Simulation summary

bixbyite In2O3 in Ia-3, Hg on In's site, charge 0, spin 1/2, on the In site with 6 O at a mean 2.19 Å, about C2 symmetry, nucleus: In with 6 O at 2.14 to 2.23 Å, 4.35 Å from the atom with the most spin, mean of 2 alike by PBEsol on HSE06 geometries (remark: the isotropic part lacks core polarization) => isotropic part of the ¹¹⁵In hyperfine interaction -26.8 MHz, anisotropic ¹¹⁵In hyperfine interaction constant b (A∥ = a + 2b) -0.31 MHz